Computed values

La₁₁Ni₄In₉ (Cmmm, No. 65), under +1.12% shear between [001] and [010]
functional: PBEsol
mean NN distance: 2.983 Å
shortest In–neighbor distance in the first coordination shell: 2.937 Å
maximum distance from In to its first-shell neighbors: 3.781 Å

LaYAl₂O₆ (Imm2, No. 44)
functional: PBE
remark: doubtful
mh* (harmonic average over directions): 1.035 mₑ

Co₄TaZrSi₄ (C2/m, No. 12)
functional: MACE-MPA-0 (machine-learned potential)
B0: 208 GPa

Ge₃HfO₈ (Immm, No. 71)
functional: GW (G₀W₀@PBE)
calculated Eg (direct): 3.494 eV